Calculated properties

Within DFT (r2SCAN), Mg$_4$Nb$_2$O$_9$ (magnesium niobium oxide) (space group #143) (remark: doubtful) is found to have a conduction-band effective mass of 5.32 mₑ.
PbTeWO$_6$ (space group #143) was studied in MS2, where its conduction-band effective mass equals 0.92 mₑ.